Simulation summary

Formula; Symmetry; Theory; Remark; Near-Fermi-level density of states (DOS, window half-width ≈ 0.2 eV) [states/eV per atom]
RuTe5; Cmmm; AM05; doubtful; 0.611